## Cs$_2$K$_3$IrO$_6$ (C2/m, monoclinic)
r2SCAN results
computed band gap with spin-orbit coupling: 0.26 eV

## Zn$_3$MnSe$_4$ (I$\bar{4}$2m, tetragonal)
r²SCAN + spin-orbit coupling results
orbital moments (spins along a, Mn): 0.011 μB
orbital moments (spins along [0 1 0.90], Mn): 0.011 μB

## CrMn$_2$Pd$_9$ (P4/mmm, tetragonal)
r²SCAN + spin-orbit coupling results
orbital moments (spins along c, Cr): 0.009 μB
orbital moments (spins along c, Mn): 0.016 μB
orbital moments (spins along a, Cr): 0.014 μB
orbital moments (spins along a, Mn): 0.016 μB

## La$_2$RhIrB$_2$N$_2$ (P$\bar{4}$m2, tetragonal), 193Ir Mössbauer spectroscopy
r2SCAN results
quadrupole splitting (Ir): 8.56 mm/s
field gradient Vzz (Ir): 55.5 ×10²¹ V/m²
field gradient's asymmetry (Ir): 0.00